Computed values

According to r²SCAN+rVV10, the reaction O-Hf(C5H5)(NMe2)2* + H2O + H2O → O-Hf(C5H5)(NMe2)(OH)* + HNMe2 + H2O (co-reactant's ligand exchange; following O-H* + HfCp(NMe2)3 → O-Hf(C5H5)(NMe2)2* + HNMe2; the grafted Hf is bonded to one O of the surface) on hydroxylated (101) surface of α-cristobalite SiO2, 4.9 OH nm⁻², all single silanols (1.63 nm² cell) (remark: not checked against measurements) has a co-adsorption energy of both molecules before reaction (negative if bound) of -0.70 eV, a reaction energy (from the separated reactants to the separated products) of -0.51 eV, a reaction energy (from the separated reactants to the separated products, at the best site found) of -0.62 eV, a reaction energy (from the separated reactants to the adsorbed products, before desorption) of -1.49 eV and a desorption energy of both gaseous products of 0.98 eV.